Calculated properties

When Li$_4$C$_3$ in C2/m is calculated with HSE06, the computed band gap is 1.62 eV.

We ran r2SCAN+DMFT at 600 K with a fixed double counting on MnCoGa in P$\bar{3}$m1 (double counting: fixed, kelvin: 600) and found that its magnetic ions' share of the states at the poorer edge of the gap by DMFT, taken as 0 if there is no gap or a wide band sets it is 0.00 %.

When Na$_6$Cd$_2$O$_2$(O$_2$)$_3$ in P$\bar{6}$m2 is calculated with r2SCAN+rVV10, the bulk modulus is 70 GPa.

When CoPd$_5$Pb$_3$BiSe$_4$ in P1 is calculated with r²SCAN, the volume is 22.0 Å³/atom.

We ran r²SCAN on NbV$_4$CrAu$_2$ in P$\bar{4}$m2 and found that its bulk modulus is 154 GPa.

When LiNbVMoB6 in Pnma is calculated with r²SCAN, the density is 5.66 g/cm³, the energy above competing phases is 82 meV/atom, the cohesive energy is 6.12 eV/atom and the states at Fermi level is 0.26 per eV per atom.

When FeAgAl$_2$ in Pmmn is calculated with r²SCAN, the density is 6.46 g/cm³, the energy above competing phases is 96 meV/atom, the cohesive energy is 3.78 eV/atom and the states at Fermi level is 0.18 per eV per atom.

We ran r²SCAN on the chalcopyrite-type NaPN$_2$ (110) surface and found that its surface energy is 1.55 J/m2.

We ran r²SCAN on Na$_2$MnN$_2$ in Ibam and found that its net magnetic moment is 0.00 μB/atom.

We ran r2SCAN+rVV10 on CuMoTe$_2$S$_6$ in P2$_1$/m and found that its net magnetic moment is 0.00 μB/atom.

When PdPt2Au in Pmma is calculated with PET-OMat, harmonic, on a structure that the potential relaxed and DFT didn't, the lowest optical phonon at Γ (negative if imaginary) by a learned potential is 8 cm⁻¹, the highest phonon at Γ without the LO shift by a learned potential is 181 cm⁻¹, the lowest phonon among the waves that double the cell (negative if imaginary) by a learned potential is 3 cm⁻¹, the most imaginary phonon (negative, or 0 if there is none) by a learned potential is 0 cm⁻¹, the top of the phonon spectrum by a learned potential is 188 cm⁻¹ and the mean phonon frequency by a learned potential is 111 cm⁻¹.

We ran r²SCAN on CaTiSe$_2$ in R$\bar{3}$m and found that its density is 4.54 g/cm³, its energy above competing phases is 91 meV/atom, its cohesive energy is 4.67 eV/atom and its states at Fermi level is 0.15 per eV per atom.